Within PW91, orthorhombic Si7P (Amm2) (middle dopant–dopant configuration) is found to have an interaction energy of the pair (negative for attraction) of 0.087 eV. AlSi5Ge6 (P3m1) (close pair) was studied in LDA (remark: doubtful), where its interaction energy of the pair (negative for attraction) equals 0.397 eV. Within GGA-PBEsol, triclinic BiSi15 (P1) (distant pair) is found to have an interaction energy of the pair (negative for attraction) of 0.100 eV. Within MACE-MPA-0 (machine-learned potential), monoclinic B9GeAl2Sb12 (Cm) (distant pair) is found to have an interaction energy of the pair (negative for attraction) of -0.117 eV.